We ran B3LYP-D4/C-PCM with 12 explicit outer waters on aqueous-phase [Ti(C₃H₂O₄)(OH)₃(H₂O)]− (octahedral, singlet, ligand bound by 2 carboxyl O; ligand, in any protonation state: malonate) and found that its Ti–O(ligand carboxyl) bond distance (mean) is 2.045 angstrom, its mean titanium–oxygen distance for coordinated OH⁻ is 1.852 angstrom, its average Ti–OH₂ bond length is 2.297 angstrom, its number of H-bonds donated to outer-shell waters is 4 and its count of accepted hydrogen bonds from outer-sphere water is 8.
When aqueous-phase [Ti(C₂H₃O₃)(OH)₃(H₂O)] (octahedral, singlet, ligand bound by 1 alcohol OH and 1 carboxyl O, protonated at coordinated alcohol O; ligand, in any protonation state: glycolate) is calculated with B3LYP-D4/C-PCM with 12 explicit outer waters, the Ti–O(ligand carboxyl) bond distance (mean) is 2.041 angstrom, the mean bond length from Ti to the ligand's alcohol OH is 2.273 Å, the mean titanium–oxygen distance for coordinated OH⁻ is 1.837 angstrom, the average Ti–OH₂ bond length is 2.188 angstrom, the number of H-bonds donated to outer-shell waters is 6 and the count of accepted hydrogen bonds from outer-sphere water is 5.
We ran B3LYP-D4/C-PCM with 12 explicit outer waters on aqueous-phase [Ti(C₅H₈NO₂)(OH)₃(H₂O)] (octahedral, singlet, ligand bound by 1 amine N and 1 carboxyl O; ligand, in any protonation state: L-prolinate) and found that its Ti–O(ligand carboxyl) bond distance (mean) is 2.048 angstrom, its avg. d(Ti–N_amine) is 2.265 angstrom, its mean titanium–oxygen distance for coordinated OH⁻ is 1.848 angstrom, its average Ti–OH₂ bond length is 2.184 angstrom, its number of H-bonds donated to outer-shell waters is 4 and its count of accepted hydrogen bonds from outer-sphere water is 6.
We ran B3LYP-D4/C-PCM with 12 explicit outer waters on aqueous-phase [Ti(C₃H₆NO₃)(OH)₃(H₂O)] (octahedral, singlet, ligand bound by 1 amine N and 1 carboxyl O, protonated at alcohol O; ligand, in any protonation state: L-serinate) and found that its Ti–O(ligand carboxyl) bond distance (mean) is 2.048 angstrom, its avg. d(Ti–N_amine) is 2.226 angstrom, its mean titanium–oxygen distance for coordinated OH⁻ is 1.848 angstrom, its average Ti–OH₂ bond length is 2.264 angstrom, its number of H-bonds donated to outer-shell waters is 6 and its count of accepted hydrogen bonds from outer-sphere water is 7.
When aqueous-phase [Ti(C₅H₇NO₄)(OH)₂(H₂O)] (octahedral, singlet, ligand bound by 1 amine N and 2 carboxyl O; ligand, in any protonation state: L-glutamate) is calculated with B3LYP-D4/C-PCM with 12 explicit outer waters, the Ti–O(ligand carboxyl) bond distance (mean) is 2.015 angstrom, the avg. d(Ti–N_amine) is 2.266 angstrom, the mean titanium–oxygen distance for coordinated OH⁻ is 1.811 angstrom, the average Ti–OH₂ bond length is 2.099 angstrom, the number of H-bonds donated to outer-shell waters is 4 and the count of accepted hydrogen bonds from outer-sphere water is 6.
When aqueous-phase [Ti(C₈H₅O₄)(OH)₃(H₂O)₂] (octahedral, singlet, ligand bound by 1 carboxyl O, protonated at carboxyl O; ligand, in any protonation state: phthalate) is calculated with B3LYP-D4/C-PCM with 12 explicit outer waters, the Ti–O(ligand carboxyl) bond distance (mean) is 2.066 angstrom, the mean titanium–oxygen distance for coordinated OH⁻ is 1.850 angstrom, the average Ti–OH₂ bond length is 2.163 angstrom, the number of H-bonds donated to outer-shell waters is 5 and the count of accepted hydrogen bonds from outer-sphere water is 7.
We ran B3LYP-D4/C-PCM with 12 explicit outer waters on aqueous [TiO(C2H3O2)2(H2O)2] (pentagonal bipyramidal, singlet, ligand bound by 4 carboxyl O; ligand, in any protonation state: acetate) and found that its Ti–O(ligand carboxyl) bond distance (mean) is 2.158 angstrom, its mean distance from titanium to its oxo oxygen atoms is 1.658 angstrom, its average Ti–OH₂ bond length is 2.164 angstrom, its number of H-bonds donated to outer-shell waters is 4 and its count of accepted hydrogen bonds from outer-sphere water is 6.
We ran B3LYP-D4/C-PCM with 12 explicit outer waters on [TiO(C₄H₆O₆)(H₂O)₄]²⁺ in aqueous solution (octahedral, singlet, ligand bound by 1 carboxyl O, protonated at alcohol O ×2 and carboxyl O ×2; ligand, in any protonation state: L-tartrate) and found that its Ti–O(ligand carboxyl) bond distance (mean) is 2.323 angstrom, its mean distance from titanium to its oxo oxygen atoms is 1.634 angstrom, its average Ti–OH₂ bond length is 2.056 angstrom, its number of H-bonds donated to outer-shell waters is 8 and its count of accepted hydrogen bonds from outer-sphere water is 4.